Within HSE06 hybrid DFT, a Mo interstitial defect in ZB GaAs (net spin 1 μB at charge +1 and 0 μB at charge 0) (remark: such barriers missed their lab check, and real ones can be far lower) is found to have a classical capture barrier from the configuration-coordinate curves (electron capture at charge +1) of 0.27 eV, a Marcus capture barrier (electron capture at charge +1) of 0.16 eV and a Marcus capture barrier (hole capture at charge 0) of 0.74 eV.

A Sb atom occupying an Y lattice site in bixbyite Y2O3 (on the Y site with 6 O neighbours at a mean 2.28 Å, net spin 0 μB at charge +2 and 1 μB at charge +1) was studied in r2SCAN meta-GGA (remark: one charge is never the lowest (negative U); from an extrapolated curve; such barriers missed their lab check, and real ones can be far lower), where its classical capture barrier from the configuration-coordinate curves (electron capture at charge +2) equals 0.18 eV.

Hg on In's site in bixbyite In2O3 [Ia-3] (on the In site with 6 O neighbours at a mean 2.19 Å, net spin 1 μB at charge 0 and 0 μB at charge -1) was studied in r2SCAN meta-GGA (remark: the host also self-traps holes; from an extrapolated curve; such barriers missed their lab check, and real ones can be far lower), where its classical capture barrier from the configuration-coordinate curves (hole capture at charge -1) equals 0.10 eV.

A native O interstitial in B4 ZnO (net spin 1 μB at charge +1 and 0 μB at charge 0) was studied in r2SCAN meta-GGA (remark: one charge would lose its carrier to a band; from an extrapolated curve; such barriers missed their lab check, and real ones can be far lower), where its classical capture barrier from the configuration-coordinate curves (electron capture at charge +1) equals 0.08 eV, its Marcus capture barrier (electron capture at charge +1) equals 0.19 eV, its classical capture barrier from the configuration-coordinate curves (hole capture at charge 0) equals 0.22 eV and its Marcus capture barrier (hole capture at charge 0) equals 0.25 eV.

A Co atom occupying a La lattice site in A-type La2O3 (net spin 2 μB at charge -2 and 1 μB at charge -3) was studied in HSE06 hybrid DFT (remark: it has rearranged away from the named sites; a lower electronic state was found; a real capture probably passes through an excited state; such barriers missed their lab check, and real ones can be far lower), where its classical capture barrier from the configuration-coordinate curves (electron capture at charge -2) equals 0.13 eV and its Marcus capture barrier (electron capture at charge -2) equals 0.13 eV.

A defect pair of a F atom occupying a N lattice site and a H interstitial defect in wurtzite GaN [P63mc, No. 186] (net spin 0 μB at charge +3 and 1 μB at charge +2) was studied in DD-r²SCAN (remark: one charge is never the lowest (negative U); the pair isn't bound at some charges; one vibration describes it poorly; such barriers missed their lab check, and real ones can be far lower), where its classical capture barrier from the configuration-coordinate curves (hole capture at charge +2) equals 0.61 eV.

Zn on Si's site next to interstitial Co in diamond cubic Si [Fd-3m] (net spin 1 μB at charge 0 and 2 μB at charge -1) was studied in HSE06 hybrid DFT (remark: the spin is unsure; the carrier changes its orbital on the way; from an extrapolated curve; such barriers missed their lab check, and real ones can be far lower), where its classical capture barrier from the configuration-coordinate curves (electron capture at charge 0) equals 0.83 eV.

A defect pair of a B atom occupying a C lattice site and a vacant Si site in 4H-SiC [P63mc, No. 186] (on the hexagonal site of Si and the quasi-cubic site of C, net spin 0 μB at charge +3 and 1 μB at charge +2) was studied in HISS (remark: it has rearranged away from the named sites; the spin is unsure; may be a broken-symmetry spin state; one charge is never the lowest (negative U); such barriers missed their lab check, and real ones can be far lower), where its classical capture barrier from the configuration-coordinate curves (hole capture at charge +2) equals 0.21 eV and its Marcus capture barrier (hole capture at charge +2) equals 0.24 eV.

A defect pair of an Al atom occupying a Hf lattice site and an Al atom occupying a Hf lattice site in baddeleyite-type HfO2 (net spin 1 μB at charge +1 and 0 μB at charge 0) was studied in HISS (remark: the same atoms are lower as another defect; the host also self-traps holes; such barriers missed their lab check, and real ones can be far lower), where its classical capture barrier from the configuration-coordinate curves (hole capture at charge 0) equals 0.00 eV and its Marcus capture barrier (hole capture at charge 0) equals 0.01 eV.

Within HISS, N on O's site in anatase TiO2 [I41/amd] (net spin 2 μB at charge +3 and 1 μB at charge +2, in a metastable form at charge +2) (remark: one charge is never the lowest (negative U); from an extrapolated curve; such barriers missed their lab check, and real ones can be far lower) is found to have a classical capture barrier from the configuration-coordinate curves (electron capture at charge +3) of 0.01 eV.

Within HISS, a N atom occupying an O lattice site in monoclinic ZrO2 [P21/c, No. 14] (on the O site with 4 Zr neighbours at a mean 2.21 Å, net spin 1 μB at charge 0 and 0 μB at charge -1, in a metastable form at charge 0) (remark: one charge is never the lowest (negative U); such barriers missed their lab check, and real ones can be far lower) is found to have a classical capture barrier from the configuration-coordinate curves (electron capture at charge 0) of 1.34 eV and a Marcus capture barrier (electron capture at charge 0) of 1.45 eV.

An Y atom occupying a Sn lattice site in rutile SnO2 (net spin 1 μB at charge 0 and 0 μB at charge -1) was studied in HSE06 hybrid DFT (remark: such barriers missed their lab check, and real ones can be far lower), where its classical capture barrier from the configuration-coordinate curves (electron capture at charge 0) equals 0.19 eV.